Simulation summary

A 2D sheet of MgAl2H8 (strained +0.5% along both in-plane axes) was studied in DFT-HSE06, where its computed energy band gap equals 5.95 eV.